Computed values

[PBE+D3(BJ)] hexagonal Sb₂Te, (0001) biaxial strain, ε = -0.5%: theoretical bandgap = 0.0 eV